Calculated properties

RbAg5Se3 in P4/nbm, cell and coordinates from the r²SCAN meta-GGA by LAK + Boltzmann transport with a constant mean free path (remark: not checked against measurements; its Fermi surface is small, so slight doping could change this greatly) -> transverse orbital magnetoresistance Δρ/ρ (averaged over three axes, with field times mean free path at 100 T nm) 3.7 %, transverse orbital magnetoresistance Δρ/ρ (averaged over three axes, with field times mean free path at 1000 T nm) 180 %, longitudinal orbital magnetoresistance Δρ/ρ (averaged over three axes, with field times mean free path at 100 T nm) 0.58 %, longitudinal orbital magnetoresistance Δρ/ρ (averaged over three axes, with field times mean free path at 1000 T nm) 8.7 %